Computed values

At the HSE06 level, ordered NaSn<sub>0.5</sub>Ge<sub>0.5</sub>Cl<sub>3</sub> (R3) shows an average electron effective mass of 1.16 mₑ.
At the MVS level, ordered Ga<sub>0.75</sub>Al<sub>0.25</sub>Sb<sub>0.25</sub>As<sub>0.75</sub> (Pmm2) shows an average electron effective mass of 0.18 mₑ.
At the WC level, Ba<sub>2</sub>MgSe<sub>3</sub> (Immm) shows an average electron effective mass of 0.41 mₑ.
According to HSE06, LiAgZnGeTe<sub>4</sub> (I-4) (remark: doubtful) has an average electron effective mass of 0.25 mₑ.
According to PBEsol, ordered LiMg<sub>0.5</sub>Cd<sub>0.5</sub>Sb (P-4m2) has an average electron effective mass of 0.11 mₑ.
According to r2SCAN, ordered YCl<sub>1.5</sub>I<sub>1.5</sub> (P-6) (remark: doubtful: it relaxed to a cell whose proportions differ from the given one's by over 8%) has an average electron effective mass of 1.01 mₑ.
According to LDA, SrBeSbH (P3m1) has an average electron effective mass of 0.60 mₑ.
At the LDA level, ZnSiSe<sub>3</sub> (R-3) (remark: doubtful: it relaxed to a cell whose proportions differ from the given one's by over 8%) shows an average electron effective mass of 0.07 mₑ.
At the r2SCAN+D4 level, ordered Cd<sub>0.4</sub>Zn<sub>0.6</sub>Se<sub>0.4</sub>Te<sub>0.6</sub> (R3m) shows an average electron effective mass of 0.11 mₑ.
According to optB88-vdW, Rb2InGaH4 (Amm2) has an average electron effective mass of 0.11 mₑ.
At the r2SCAN level, BaPO<sub>3</sub> (R3m) shows an average electron effective mass of 1.41 mₑ.
According to r2SCAN, triclinic In₂CuAgSeSTe₂ (P1) has an average electron effective mass of 0.05 mₑ.
According to LDA, ordered K<sub>3</sub>AuI<sub>0.5</sub>Br<sub>1.5</sub> (C2) (remark: doubtful) has an average electron effective mass of 0.74 mₑ.
At the optB88-vdW level, ordered LuIn<sub>0.5</sub>Ga<sub>0.5</sub>N<sub>2</sub> (Amm2) shows an average electron effective mass of 0.22 mₑ.
At the r2SCAN level, Cd<sub>3</sub>Zn<sub>3</sub>S<sub>4</sub>Se<sub>2</sub> (P3m1) shows an average electron effective mass of 0.15 mₑ.
At the r2SCAN-L level, SrCa<sub>2</sub>PbTe<sub>4</sub> (P2/m) (remark: doubtful) shows an average electron effective mass of 0.42 mₑ.
According to r2SCAN, CsTaO<sub>3</sub> (Cmmm) has an average electron effective mass of 0.50 mₑ.
According to rVV10, ordered PdSnSe<sub>2.5</sub>S<sub>0.5</sub> (Cm) has an average electron effective mass of 0.31 mₑ.
According to HSE06, K<sub>2</sub>SnWO<sub>6</sub> (Fm-3m) (remark: doubtful) has an average electron effective mass of 1.79 mₑ.
At the TASK level, wolframite-type GaTaO<sub>4</sub> shows an average electron effective mass of 0.95 mₑ.
At the AM05 level, NaCl-type SrO (at 16 GPa) shows an average electron effective mass of 0.47 mₑ. Measurements on SrO (Fm-3m) at ambient pressure find an electron mass of 0.77 m_e (polaron, Hall mobility).
According to PBEsol, BeMgCd<sub>2</sub>Te<sub>4</sub> (Cm) has an average electron effective mass of 0.12 mₑ.
At the PBEsol level, K2LaBiSe4 (P2/m) (remark: doubtful: two programs disagree under PBEsol) shows an average electron effective mass of 0.34 mₑ.
At the r2SCAN level, ordered AgBS<sub>0.5</sub>Se<sub>1.5</sub> (C2) shows an average electron effective mass of 0.30 mₑ.